Relaxed structures from a DFT study of atomic H adsorbed on Co/Si-terminated CoSi(100) precovered with 1.9 (EtCp) per nm²

They can include metastable forms and reference structures, such as a clean host or a free molecule. Learned potentials proposed many of the starting structures, and made any amorphous part.

A slab (C21Co64H28Si64), relaxed in rev-vdW-DF2 with the first 64 atoms held:
177
Lattice="12.4992 0 0 0 12.4992 0 0 0 25" pbc="T T F"
Co 0 2.219 6
Co 6.25 2.219 6
Co 3.125 5.344 6
Co 9.374 5.344 6
Co 0 8.469 6
Co 6.25 8.469 6
Co 3.125 11.594 6
Co 9.374 11.594 6
Si 0.983 0 6.055
Si 7.232 0 6.055
Si 4.107 3.125 6.055
Si 10.357 3.125 6.055
Si 0.983 6.25 6.055
Si 7.232 6.25 6.055
Si 4.107 9.374 6.055
Si 10.357 9.374 6.055
Si 4.687 0.58 6.874
Si 10.937 0.58 6.874
Co 2.468 1.562 6.929
Co 8.718 1.562 6.929
Si 1.562 3.704 6.874
Si 7.812 3.704 6.874
Co 5.593 4.687 6.929
Co 11.842 4.687 6.929
Si 4.687 6.829 6.874
Si 10.937 6.829 6.874
Co 2.468 7.812 6.929
Co 8.718 7.812 6.929
Si 1.562 9.954 6.874
Si 7.812 9.954 6.874
Co 5.593 10.937 6.929
Co 11.842 10.937 6.929
Co 4.687 2.468 8.21
Co 10.937 2.468 8.21
Co 1.562 5.593 8.21
Co 7.812 5.593 8.21
Co 4.687 8.718 8.21
Co 10.937 8.718 8.21
Co 1.562 11.842 8.21
Co 7.812 11.842 8.21
Si 0.58 1.562 8.264
Si 6.829 1.562 8.264
Si 3.704 4.687 8.264
Si 9.954 4.687 8.264
Si 0.58 7.812 8.264
Si 6.829 7.812 8.264
Si 3.704 10.937 8.264
Si 9.954 10.937 8.264
Co 5.344 0 9.139
Co 11.594 0 9.139
Si 3.125 0.983 9.084
Si 9.374 0.983 9.084
Co 2.219 3.125 9.139
Co 8.469 3.125 9.139
Si 0 4.107 9.084
Si 6.25 4.107 9.084
Co 5.344 6.25 9.139
Co 11.594 6.25 9.139
Si 3.125 7.232 9.084
Si 9.374 7.232 9.084
Co 2.219 9.374 9.139
Co 8.469 9.374 9.139
Si 0 10.357 9.084
Si 6.25 10.357 9.084
Co 0.011 2.228 10.419
Co 6.265 2.232 10.423
Co 3.145 5.36 10.427
Co 9.386 5.356 10.418
Co 0.024 8.476 10.415
Co 6.276 8.47 10.422
Co 3.134 11.583 10.418
Co 9.388 11.588 10.418
Si 4.108 3.135 10.486
Si 10.36 3.134 10.488
Si 7.236 6.245 10.511
Si 0.989 6.255 10.493
Si 4.114 9.377 10.484
Si 10.358 9.379 10.482
Si 0.979 12.481 10.49
Si 7.229 12.481 10.485
Si 4.683 0.567 11.287
Si 10.944 0.571 11.287
Co 2.468 1.53 11.29
Co 8.726 1.526 11.301
Si 1.566 3.693 11.304
Si 7.834 3.688 11.306
Co 11.858 4.678 11.324
Si 4.731 6.811 11.329
Si 10.958 6.816 11.296
Co 2.484 7.809 11.336
Si 1.576 9.923 11.347
Co 5.593 10.907 11.325
Co 11.844 10.907 11.324
Co 5.609 4.672 11.372
Co 8.727 7.794 11.357
Si 7.827 9.914 11.351
Co 4.713 2.482 12.574
Co 10.995 2.495 12.591
Co 1.623 5.607 12.607
Co 7.852 5.558 12.629
Co 4.753 8.733 12.582
Co 10.994 8.721 12.565
Co 1.57 11.813 12.591
Co 7.825 11.81 12.578
Si 0.611 1.543 12.831
Si 6.847 1.543 12.817
Si 3.741 4.659 12.82
Si 0.598 7.793 12.842
Si 9.996 4.649 12.879
Si 6.852 7.775 12.868
Si 3.707 10.897 12.871
Si 9.965 10.889 12.863
Si 3.193 0.922 13.428
Si 9.466 0.895 13.422
Co 8.525 3.006 13.4
Co 2.211 3.063 13.398
Si 3.252 7.165 13.43
Co 5.308 12.483 13.373
Co 11.571 12.481 13.374
Si 0.102 4.076 13.504
Co 11.624 6.148 13.471
Si 9.524 7.131 13.465
Si 6.355 3.959 13.573
Co 5.341 6.175 13.571
Co 2.278 9.213 13.562
Co 8.549 9.212 13.562
Si 0.017 10.32 13.583
Si 6.275 10.333 13.573
H 11.626 6.445 14.951
H 11.988 0.235 15.326
H 8.576 3.132 15.283
H 5.57 0.224 15.377
C 4.99 5.166 15.435
C 1.325 9.01 15.426
C 7.622 9.138 15.441
C 5.893 3.974 15.52
C 0.2 10.002 15.544
C 6.488 10.111 15.546
H 3.912 5.081 15.574
H 1.163 7.95 15.626
C 8.825 9.857 15.647
H 7.488 8.085 15.651
C 2.53 9.723 15.666
H 5.477 2.999 15.798
C 5.762 6.298 15.798
H 3.485 9.252 15.9
H 9.781 9.393 15.881
H 1.563 1.489 16.007
H 5.345 7.274 16.045
H 11.756 9.663 15.988
H 5.548 9.786 16.008
C 8.471 11.224 15.996
C 7.108 11.371 15.995
H 6.973 1 16.143
C 7.137 4.462 16.131
C 2.184 11.08 16.06
C 0.822 11.238 16.056
C 6.32 0.117 16.216
H 9.921 5.083 16.179
C 7.067 5.831 16.227
H 9.188 12.021 16.198
C 8.331 3.599 16.307
H 2.911 11.858 16.294
C 0.027 12.473 16.294
H 7.887 6.463 16.566
C 0.807 1.197 16.754
C 9.59 4.267 16.837
H 0.138 2.058 16.9
H 8.077 2.704 16.905
H 10.415 3.542 16.9
H 11.695 12.254 16.989
C 5.534 0.135 17.533
H 4.902 1.033 17.603
H 4.885 11.751 17.623
H 1.324 0.998 17.705
H 9.419 4.677 17.844
H 6.224 0.132 18.39

A slab (C21Co64H28Si64), relaxed in rev-vdW-DF2 with the first 64 atoms held:
177
Lattice="12.4992 0 0 0 12.4992 0 0 0 25" pbc="T T F"
Co 0 2.219 6
Co 6.25 2.219 6
Co 3.125 5.344 6
Co 9.374 5.344 6
Co 0 8.469 6
Co 6.25 8.469 6
Co 3.125 11.594 6
Co 9.374 11.594 6
Si 0.983 0 6.055
Si 7.232 0 6.055
Si 4.107 3.125 6.055
Si 10.357 3.125 6.055
Si 0.983 6.25 6.055
Si 7.232 6.25 6.055
Si 4.107 9.374 6.055
Si 10.357 9.374 6.055
Si 4.687 0.58 6.874
Si 10.937 0.58 6.874
Co 2.468 1.562 6.929
Co 8.718 1.562 6.929
Si 1.562 3.704 6.874
Si 7.812 3.704 6.874
Co 5.593 4.687 6.929
Co 11.842 4.687 6.929
Si 4.687 6.829 6.874
Si 10.937 6.829 6.874
Co 2.468 7.812 6.929
Co 8.718 7.812 6.929
Si 1.562 9.954 6.874
Si 7.812 9.954 6.874
Co 5.593 10.937 6.929
Co 11.842 10.937 6.929
Co 4.687 2.468 8.21
Co 10.937 2.468 8.21
Co 1.562 5.593 8.21
Co 7.812 5.593 8.21
Co 4.687 8.718 8.21
Co 10.937 8.718 8.21
Co 1.562 11.842 8.21
Co 7.812 11.842 8.21
Si 0.58 1.562 8.264
Si 6.829 1.562 8.264
Si 3.704 4.687 8.264
Si 9.954 4.687 8.264
Si 0.58 7.812 8.264
Si 6.829 7.812 8.264
Si 3.704 10.937 8.264
Si 9.954 10.937 8.264
Co 5.344 0 9.139
Co 11.594 0 9.139
Si 3.125 0.983 9.084
Si 9.374 0.983 9.084
Co 2.219 3.125 9.139
Co 8.469 3.125 9.139
Si 0 4.107 9.084
Si 6.25 4.107 9.084
Co 5.344 6.25 9.139
Co 11.594 6.25 9.139
Si 3.125 7.232 9.084
Si 9.374 7.232 9.084
Co 2.219 9.374 9.139
Co 8.469 9.374 9.139
Si 0 10.357 9.084
Si 6.25 10.357 9.084
Co 0.022 2.236 10.422
Co 6.253 2.231 10.419
Co 3.153 5.348 10.422
Co 9.396 5.348 10.416
Co 0.009 8.461 10.417
Co 6.263 8.462 10.421
Co 3.138 11.605 10.422
Co 9.389 11.593 10.419
Si 0.983 0.01 10.484
Si 7.238 0.003 10.484
Si 4.107 3.126 10.509
Si 10.364 3.131 10.49
Si 7.232 6.248 10.492
Si 0.991 6.254 10.483
Si 4.104 9.358 10.485
Si 10.353 9.355 10.491
Si 4.7 0.561 11.302
Si 10.946 0.57 11.293
Co 8.737 1.542 11.315
Si 1.603 3.689 11.33
Si 7.827 3.681 11.299
Co 11.859 4.69 11.335
Si 10.951 6.801 11.344
Co 2.466 7.786 11.325
Co 8.718 7.776 11.331
Si 1.557 9.944 11.287
Si 7.82 9.948 11.29
Co 5.604 10.904 11.299
Co 11.845 10.906 11.291
Co 2.476 1.549 11.371
Co 5.604 4.672 11.366
Si 4.701 6.795 11.351
Co 4.705 2.437 12.62
Co 10.997 2.488 12.598
Co 1.631 5.614 12.58
Co 7.869 5.575 12.586
Co 4.698 8.697 12.578
Co 10.944 8.689 12.591
Co 1.586 11.86 12.574
Co 7.874 11.889 12.596
Si 0.611 1.54 12.822
Si 6.839 1.547 12.812
Si 9.978 4.673 12.827
Si 3.723 10.925 12.818
Si 9.986 10.914 12.828
Si 3.727 4.653 12.869
Si 0.583 7.777 12.869
Si 6.839 7.769 12.857
Si 0.124 4.049 13.429
Co 2.182 9.364 13.374
Co 8.445 9.356 13.376
Si 0.065 10.303 13.43
Si 6.344 10.282 13.422
Co 5.397 12.39 13.395
Co 11.578 12.446 13.394
Si 9.481 0.951 13.495
Co 8.471 3.044 13.47
Si 6.371 4.013 13.497
Si 3.225 0.837 13.573
Co 2.21 3.056 13.571
Co 5.409 6.109 13.557
Co 11.653 6.101 13.563
Si 3.151 7.215 13.573
Si 9.393 7.192 13.583
H 8.73 1.998 14.681
H 5.449 0.052 15.292
H 8.806 9.592 15.319
C 1.843 2.041 15.427
C 10.712 5.899 15.435
C 4.493 6.027 15.447
H 2.431 9.612 15.379
C 2.753 0.855 15.519
C 9.569 6.87 15.547
H 0.764 1.948 15.556
H 10.577 4.838 15.645
C 3.354 6.994 15.552
H 4.365 4.973 15.655
C 11.903 6.635 15.667
C 5.69 6.755 15.651
C 2.603 3.178 15.8
H 2.34 12.376 15.795
H 0.368 6.183 15.899
H 6.653 6.299 15.871
H 2.178 4.151 16.045
H 8.628 6.518 15.984
H 2.413 6.661 16.006
C 5.328 8.118 16.003
C 3.964 8.256 16.003
H 10.861 10.882 15.998
C 3.987 1.351 16.141
C 11.533 7.988 16.053
C 10.168 8.119 16.054
H 6.742 2.019 16.23
C 3.906 2.719 16.24
H 6.04 8.92 16.203
C 3.169 9.496 16.228
H 3.821 10.381 16.174
C 5.188 0.498 16.32
H 12.245 8.781 16.278
C 9.351 9.341 16.287
H 4.718 3.357 16.589
C 10.108 10.579 16.745
H 7.273 0.473 16.919
C 6.432 1.18 16.87
H 9.423 11.427 16.886
H 4.941 12.094 16.907
H 8.522 9.108 16.982
C 2.365 9.495 17.533
H 1.717 8.609 17.603
H 1.729 10.391 17.605
H 10.626 10.392 17.698
H 6.25 1.565 17.885
H 3.042 9.484 18.4

A slab (C21Co64H28Si64), relaxed in rev-vdW-DF2 with the first 64 atoms held:
177
Lattice="12.4992 0 0 0 12.4992 0 0 0 25" pbc="T T F"
Co 0 2.219 6
Co 6.25 2.219 6
Co 3.125 5.344 6
Co 9.374 5.344 6
Co 0 8.469 6
Co 6.25 8.469 6
Co 3.125 11.594 6
Co 9.374 11.594 6
Si 0.983 0 6.055
Si 7.232 0 6.055
Si 4.107 3.125 6.055
Si 10.357 3.125 6.055
Si 0.983 6.25 6.055
Si 7.232 6.25 6.055
Si 4.107 9.374 6.055
Si 10.357 9.374 6.055
Si 4.687 0.58 6.874
Si 10.937 0.58 6.874
Co 2.468 1.562 6.929
Co 8.718 1.562 6.929
Si 1.562 3.704 6.874
Si 7.812 3.704 6.874
Co 5.593 4.687 6.929
Co 11.842 4.687 6.929
Si 4.687 6.829 6.874
Si 10.937 6.829 6.874
Co 2.468 7.812 6.929
Co 8.718 7.812 6.929
Si 1.562 9.954 6.874
Si 7.812 9.954 6.874
Co 5.593 10.937 6.929
Co 11.842 10.937 6.929
Co 4.687 2.468 8.21
Co 10.937 2.468 8.21
Co 1.562 5.593 8.21
Co 7.812 5.593 8.21
Co 4.687 8.718 8.21
Co 10.937 8.718 8.21
Co 1.562 11.842 8.21
Co 7.812 11.842 8.21
Si 0.58 1.562 8.264
Si 6.829 1.562 8.264
Si 3.704 4.687 8.264
Si 9.954 4.687 8.264
Si 0.58 7.812 8.264
Si 6.829 7.812 8.264
Si 3.704 10.937 8.264
Si 9.954 10.937 8.264
Co 5.344 0 9.139
Co 11.594 0 9.139
Si 3.125 0.983 9.084
Si 9.374 0.983 9.084
Co 2.219 3.125 9.139
Co 8.469 3.125 9.139
Si 0 4.107 9.084
Si 6.25 4.107 9.084
Co 5.344 6.25 9.139
Co 11.594 6.25 9.139
Si 3.125 7.232 9.084
Si 9.374 7.232 9.084
Co 2.219 9.374 9.139
Co 8.469 9.374 9.139
Si 0 10.357 9.084
Si 6.25 10.357 9.084
Co 0.022 2.236 10.422
Co 6.254 2.231 10.419
Co 3.154 5.348 10.422
Co 9.396 5.348 10.417
Co 0.009 8.46 10.416
Co 6.263 8.462 10.421
Co 3.138 11.605 10.422
Co 9.389 11.594 10.419
Si 0.983 0.01 10.485
Si 7.238 0.003 10.484
Si 4.107 3.126 10.509
Si 10.364 3.131 10.49
Si 7.233 6.248 10.492
Si 0.991 6.254 10.482
Si 4.104 9.359 10.485
Si 10.353 9.357 10.489
Si 4.7 0.561 11.302
Si 10.946 0.57 11.294
Co 8.737 1.542 11.316
Si 1.604 3.688 11.329
Si 7.828 3.682 11.3
Co 11.859 4.689 11.335
Si 10.951 6.801 11.344
Co 2.466 7.786 11.325
Co 8.718 7.776 11.331
Si 1.556 9.944 11.289
Si 7.821 9.948 11.291
Co 5.605 10.903 11.299
Co 11.845 10.907 11.29
Co 2.477 1.549 11.37
Co 5.605 4.673 11.366
Si 4.702 6.795 11.351
Co 4.706 2.437 12.62
Co 10.997 2.487 12.598
Co 1.63 5.613 12.579
Co 7.87 5.577 12.588
Co 4.698 8.697 12.578
Co 10.945 8.69 12.587
Co 1.586 11.86 12.574
Co 7.875 11.889 12.595
Si 0.612 1.54 12.822
Si 6.839 1.546 12.813
Si 9.977 4.672 12.826
Si 3.721 10.924 12.817
Si 9.988 10.915 12.831
Si 3.728 4.653 12.869
Si 0.582 7.777 12.864
Si 6.84 7.77 12.858
Si 0.126 4.046 13.429
Co 2.18 9.363 13.376
Co 8.446 9.356 13.378
Si 0.061 10.309 13.434
Si 6.345 10.281 13.422
Co 5.397 12.388 13.395
Co 11.578 12.449 13.397
Si 9.482 0.951 13.5
Co 8.471 3.044 13.471
Si 6.371 4.014 13.498
Si 3.226 0.837 13.574
Co 2.213 3.056 13.57
Co 5.409 6.111 13.557
Co 11.654 6.096 13.563
Si 3.15 7.213 13.572
Si 9.397 7.195 13.581
H 8.73 1.998 14.683
H 5.453 0.049 15.29
C 1.85 2.048 15.43
C 10.711 5.911 15.442
C 4.498 6.034 15.449
H 2.389 9.591 15.38
H 8.75 9.566 15.363
C 2.755 0.857 15.521
H 0.771 1.958 15.562
C 5.688 6.775 15.646
C 9.587 6.904 15.551
C 3.35 6.992 15.552
H 10.556 4.852 15.65
H 4.379 4.98 15.665
C 11.919 6.622 15.662
C 2.616 3.181 15.799
H 2.339 12.381 15.797
H 0.374 6.152 15.895
H 6.657 6.328 15.866
H 2.197 4.157 16.043
H 8.644 6.574 15.999
H 2.41 6.654 16.005
C 11.578 7.989 16.023
C 5.315 8.136 15.989
C 10.218 8.152 16.02
C 3.95 8.261 15.993
C 3.993 1.348 16.141
H 3.792 10.388 16.126
H 6.747 2.005 16.25
C 3.919 2.717 16.238
H 12.302 8.78 16.219
H 6.018 8.948 16.178
C 9.453 9.412 16.238
C 3.149 9.498 16.212
H 10.126 10.285 16.222
C 5.189 0.488 16.32
H 4.733 3.352 16.584
H 7.274 0.449 16.919
C 6.434 1.159 16.879
H 4.934 12.082 16.9
H 7.929 8.54 17.545
C 8.598 9.412 17.511
C 2.377 9.517 17.537
H 1.736 8.629 17.639
H 7.981 10.321 17.57
H 1.738 10.41 17.609
H 6.253 1.533 17.898
H 9.242 9.376 18.402
H 3.076 9.524 18.386

A slab (C21Co64H27Si64), relaxed in rev-vdW-DF2 with the first 64 atoms held:
176
Lattice="12.4992 0 0 0 12.4992 0 0 0 25" pbc="T T F"
Co 0 2.219 6
Co 6.25 2.219 6
Co 3.125 5.344 6
Co 9.374 5.344 6
Co 0 8.469 6
Co 6.25 8.469 6
Co 3.125 11.594 6
Co 9.374 11.594 6
Si 0.983 0 6.055
Si 7.232 0 6.055
Si 4.107 3.125 6.055
Si 10.357 3.125 6.055
Si 0.983 6.25 6.055
Si 7.232 6.25 6.055
Si 4.107 9.374 6.055
Si 10.357 9.374 6.055
Si 4.687 0.58 6.874
Si 10.937 0.58 6.874
Co 2.468 1.562 6.929
Co 8.718 1.562 6.929
Si 1.562 3.704 6.874
Si 7.812 3.704 6.874
Co 5.593 4.687 6.929
Co 11.842 4.687 6.929
Si 4.687 6.829 6.874
Si 10.937 6.829 6.874
Co 2.468 7.812 6.929
Co 8.718 7.812 6.929
Si 1.562 9.954 6.874
Si 7.812 9.954 6.874
Co 5.593 10.937 6.929
Co 11.842 10.937 6.929
Co 4.687 2.468 8.21
Co 10.937 2.468 8.21
Co 1.562 5.593 8.21
Co 7.812 5.593 8.21
Co 4.687 8.718 8.21
Co 10.937 8.718 8.21
Co 1.562 11.842 8.21
Co 7.812 11.842 8.21
Si 0.58 1.562 8.264
Si 6.829 1.562 8.264
Si 3.704 4.687 8.264
Si 9.954 4.687 8.264
Si 0.58 7.812 8.264
Si 6.829 7.812 8.264
Si 3.704 10.937 8.264
Si 9.954 10.937 8.264
Co 5.344 0 9.139
Co 11.594 0 9.139
Si 3.125 0.983 9.084
Si 9.374 0.983 9.084
Co 2.219 3.125 9.139
Co 8.469 3.125 9.139
Si 0 4.107 9.084
Si 6.25 4.107 9.084
Co 5.344 6.25 9.139
Co 11.594 6.25 9.139
Si 3.125 7.232 9.084
Si 9.374 7.232 9.084
Co 2.219 9.374 9.139
Co 8.469 9.374 9.139
Si 0 10.357 9.084
Si 6.25 10.357 9.084
Co 0.014 2.217 10.417
Co 6.264 2.232 10.423
Co 3.144 5.36 10.427
Co 9.384 5.356 10.423
Co 0.021 8.473 10.42
Co 6.278 8.47 10.422
Co 3.135 11.585 10.418
Co 9.387 11.588 10.419
Si 4.109 3.135 10.484
Si 10.36 3.128 10.482
Si 7.233 6.249 10.508
Si 0.99 6.255 10.496
Si 4.116 9.378 10.483
Si 10.357 9.376 10.493
Si 0.98 12.481 10.489
Si 7.229 12.484 10.483
Si 4.683 0.571 11.285
Si 10.944 0.571 11.285
Co 2.471 1.534 11.291
Co 8.726 1.529 11.299
Si 1.571 3.7 11.295
Si 7.83 3.687 11.303
Co 11.864 4.657 11.299
Si 4.729 6.814 11.33
Si 10.952 6.812 11.297
Co 2.486 7.814 11.338
Si 1.578 9.928 11.346
Si 7.824 9.921 11.349
Co 5.593 10.911 11.323
Co 11.845 10.903 11.327
Co 5.602 4.673 11.371
Co 8.729 7.799 11.361
Co 4.713 2.485 12.575
Co 10.994 2.5 12.588
Co 1.623 5.617 12.621
Co 7.832 5.558 12.619
Co 4.757 8.74 12.581
Co 11.001 8.718 12.592
Co 1.571 11.818 12.591
Co 7.823 11.821 12.576
Si 0.613 1.54 12.824
Si 6.847 1.547 12.816
Si 3.741 4.665 12.823
Si 9.98 4.662 12.847
Si 0.614 7.811 12.837
Si 6.852 7.777 12.867
Si 3.711 10.904 12.866
Si 9.963 10.898 12.856
Si 3.193 0.925 13.428
Si 9.465 0.899 13.421
Co 8.524 3.012 13.398
Co 2.213 3.067 13.39
Co 11.604 6.182 13.392
Si 3.252 7.179 13.436
Co 5.308 12.488 13.372
Co 11.57 12.486 13.373
Si 0.106 4.062 13.453
Si 9.497 7.138 13.471
Si 6.351 3.959 13.57
Co 5.339 6.18 13.571
Co 2.286 9.232 13.566
Co 8.532 9.236 13.552
Si 0.024 10.327 13.586
Si 6.277 10.341 13.573
H 11.961 0.235 15.323
H 8.582 3.145 15.275
H 5.562 0.243 15.38
C 4.989 5.165 15.432
C 1.345 9.033 15.435
C 7.622 9.157 15.444
C 5.902 3.98 15.518
H 3.911 5.07 15.568
C 8.82 9.885 15.644
C 0.208 10.011 15.552
C 6.484 10.125 15.552
H 1.207 7.973 15.651
H 7.494 8.104 15.653
C 2.542 9.761 15.665
H 5.494 3.004 15.805
C 5.75 6.304 15.793
H 3.502 9.303 15.9
H 9.784 9.429 15.863
H 1.523 1.516 15.993
H 5.326 7.276 16.043
H 11.766 9.666 15.995
H 5.543 9.794 16.008
C 8.46 11.248 15.997
C 7.096 11.387 16
C 7.144 4.481 16.123
H 9.91 5.139 16.096
C 2.18 11.117 16.052
C 0.816 11.256 16.056
C 6.304 0.13 16.225
H 6.957 1.014 16.163
C 7.06 5.848 16.221
H 9.174 12.049 16.196
C 8.352 3.633 16.292
H 2.897 11.906 16.275
C 0.006 12.483 16.29
H 7.874 6.488 16.56
C 0.772 1.217 16.744
H 10.45 3.62 16.841
C 9.612 4.33 16.781
H 0.093 2.07 16.889
H 8.124 2.748 16.913
H 11.678 12.256 16.988
C 5.509 0.136 17.535
H 4.874 1.033 17.608
H 4.86 11.75 17.613
H 1.295 1.028 17.694
H 9.457 4.763 17.781
H 6.191 0.127 18.398
